Computed values

- NaBe4TaO7 (F-43m): r2SCAN hydrostatic piezoelectric coefficient d_h 0.0 pC/N, max. piezoelectric shear coefficient d_shear 0.5 pC/N, max. thickness-shear k² 0.0 %
- wurtzite LiI: r²SCAN+rVV10 hydrostatic piezoelectric coefficient d_h 0.5 pC/N, lowest principal piezoelectric d coefficient (E ∥ polar axis) -7.6 pC/N, max. piezoelectric shear coefficient d_shear 21.0 pC/N, max. thickness-shear k² 6.4 %
- BaSmO(BO3) (P-6m2): r2SCAN hydrostatic piezoelectric coefficient d_h 0.0 pC/N, max. piezoelectric shear coefficient d_shear 26.8 pC/N, max. thickness-shear k² 14.0 %
- KIO3 (Pc): r2SCAN hydrostatic piezoelectric coefficient d_h 24.6 pC/N, max. piezoelectric shear coefficient d_shear 37.7 pC/N, max. thickness-shear k² 18.7 %
- defect chalcopyrite CdAl2S4: r2SCAN hydrostatic piezoelectric coefficient d_h 0.0 pC/N, max. piezoelectric shear coefficient d_shear 10.1 pC/N, max. thickness-shear k² 3.3 %
- KNa2(IO3)3 (P3c1): r2SCAN hydrostatic piezoelectric coefficient d_h 26.0 pC/N, lowest principal piezoelectric d coefficient (E ∥ polar axis) -6.1 pC/N, max. piezoelectric shear coefficient d_shear 34.3 pC/N, max. thickness-shear k² 15.3 %
- NaLiY2O4 (C2): r2SCAN hydrostatic piezoelectric coefficient d_h 5.9 pC/N, lowest principal piezoelectric d coefficient (E ∥ polar axis) -1.3 pC/N, max. piezoelectric shear coefficient d_shear 45.2 pC/N, max. thickness-shear k² 27.5 %
- PbF2 (Amm2): r2SCAN hydrostatic piezoelectric coefficient d_h 38.4 pC/N, lowest principal piezoelectric d coefficient (E ∥ polar axis) -16.2 pC/N, max. piezoelectric shear coefficient d_shear 55.4 pC/N, max. thickness-shear k² 11.4 %
- Ga2O3 (P21): r2SCAN hydrostatic piezoelectric coefficient d_h 2.8 pC/N, lowest principal piezoelectric d coefficient (E ∥ polar axis) -6.1 pC/N, max. piezoelectric shear coefficient d_shear 15.2 pC/N, max. thickness-shear k² 9.1 %
- rhombohedral BaTiO3 (R3m): r2SCAN hydrostatic piezoelectric coefficient d_h 23.6 pC/N, lowest principal piezoelectric d coefficient (E ∥ polar axis) 5.4 pC/N, max. piezoelectric shear coefficient d_shear 330.2 pC/N, max. thickness-shear k² 78.5 %
- LiTaWO6 (R3): r2SCAN hydrostatic piezoelectric coefficient d_h 8.4 pC/N, lowest principal piezoelectric d coefficient (E ∥ polar axis) -0.5 pC/N, max. piezoelectric shear coefficient d_shear 112.3 pC/N, max. thickness-shear k² 58.6 %
- Hf3GeO8 (I-42m): r2SCAN hydrostatic piezoelectric coefficient d_h 0.0 pC/N, max. piezoelectric shear coefficient d_shear 165.0 pC/N, max. thickness-shear k² 66.0 %
- Na2CdSiS4 (I-4): r2SCAN hydrostatic piezoelectric coefficient d_h 0.0 pC/N, max. piezoelectric shear coefficient d_shear 125.4 pC/N, max. thickness-shear k² 22.3 %
- RbSbP2S6 (P21): r²SCAN+rVV10 hydrostatic piezoelectric coefficient d_h 15.6 pC/N, lowest principal piezoelectric d coefficient (E ∥ polar axis) -31.1 pC/N, max. piezoelectric shear coefficient d_shear 66.8 pC/N, max. thickness-shear k² 4.6 %
- CaGaAlS4 (I-4): r2SCAN hydrostatic piezoelectric coefficient d_h 0.0 pC/N, max. piezoelectric shear coefficient d_shear 82.3 pC/N, max. thickness-shear k² 23.7 %
- BaNdO(BO3) (P-62m): r2SCAN hydrostatic piezoelectric coefficient d_h 0.0 pC/N, max. piezoelectric shear coefficient d_shear 15.8 pC/N, max. thickness-shear k² 7.0 %